Calculated properties

Crystal	Symmetry	Case	Method	Remark	Calculated band gap E_g [eV]	observed
CaOBr	C2/m	-	HSE06+D3	-	4.84	-
GaInAs2	Pmc21	-	GW (G0W0@r²SCAN)	-	0.76	Ga0.5In0.5As (alloy, F-43m): band gap 0.81 eV
(100) Mg6RhAg surface	I4/mmm	11.4 Å film	TM	-	0.00	-
Pr2NBi	P4/nmm	-	DFT (r2SCAN)	-	0.00	-
(11-20) TaAlN2 surface	P3m1	7.8 Å film	HSEsol	-	0.00	-
(001) TiMoSi surface	Pnma	4.0 Å film	hybrid DFT (HSE06)	-	0.00	-
ScAuAg	-	film with its surfaces parallel to the (110) planes, about 7 Å thick, with Cu for the outermost Ag	HISS	-	0.00	-
(001) BaIrIn2 surface	Cmcm	12.1 Å film	DFT (PBEsol)	-	0.00	-
ZrSnS4	Imma	(110) surface, 10.3 Å film	DFT (r2SCAN)	-	1.39	-
FeCoPd4Ni5	Cm	-	DFT (PBEsol)	-	0.00	-
Fe2Pt3Ni	P4/mmm	-	HSEsol	-	0.00	-
Zr3Fe2Rh	-	film with its surfaces parallel to the (110) planes, about 9 Å thick ({110} on the underlying cubic axes), with Co for the outermost Fe	hybrid DFT (HSE06)	-	0.00	-
(100) CuNiO2 surface	C2/m	12.1 Å film	r²SCAN+SOC	doubtful	0.00	CuNiO2 (phase not stated): band gap 2.4 eV (sol-gel film on p-Si)
(100) Sr5Se4Te surface	I4/m	19.9 Å film	PBEsol+D3(BJ)	-	2.22	-
(110) Hf2Au3Cu surface	P4mm	7.4 Å film	HISS	-	0.00	-
Mg6MnGa2	-	film with its surfaces parallel to the (10-10) planes, about 14 Å thick (on the ordered crystal's own axes), with Sn for the outermost Ga	HSE12s	-	0.00	-